Within PET-OMAD-S (machine-learned potential), Ge3C in P-4m2, no. 115 is found to have a G_H of 57.04 GPa, a Young's modulus (Voigt–Reuss–Hill average) of 144.6 GPa, a stiffness matrix element C11 of 170.2 GPa, a stiffness matrix element C12 of 62.16 GPa, a stiffness matrix element C13 of 74.93 GPa and a stiffness matrix element C33 of 170.8 GPa.
ordered Mg0.5Zn0.5S0.5Se0.5 in P3m1, no. 156 was studied in LDA, where its mean atomic volume equals 22 Å³/atom.